[r²SCAN] KDyO2 (R-3m): lattice contribution to the thermal conductivity along a at 300 K (Boltzmann transport, r2SCAN functional) = 11.82 W m-1 K-1, κ_lat,b (300 K, BTE, r2SCAN) = 11.82 W m-1 K-1, c-axis κ_lat at 300 K from first-principles Boltzmann transport (r²SCAN) = 4.03 W m-1 K-1, Λ_50 at 300 K (phonon BTE, r2SCAN) = 33.0 nm, direction-averaged phonon thermal conductivity of the isotopically pure crystal at 300 K from the Boltzmann transport equation with r2SCAN = 9.31 W m-1 K-1, four-phonon (4ph) share of scattering among the phonons responsible for heat transport at 300 K from the Peierls–Boltzmann equation in r2SCAN = 8.4 %
[r²SCAN] zinc-blende BeS: lattice contribution to the thermal conductivity along a at 300 K (Boltzmann transport, r2SCAN functional) = 149.93 W m-1 K-1, κ_lat,b (300 K, BTE, r2SCAN) = 149.93 W m-1 K-1, c-axis κ_lat at 300 K from first-principles Boltzmann transport (r²SCAN) = 149.93 W m-1 K-1, Λ_50 at 300 K (phonon BTE, r2SCAN) = 153.5 nm, direction-averaged phonon thermal conductivity of the isotopically pure crystal at 300 K from the Boltzmann transport equation with r2SCAN = 162.57 W m-1 K-1, four-phonon (4ph) share of scattering among the phonons responsible for heat transport at 300 K from the Peierls–Boltzmann equation in r2SCAN = 5.1 %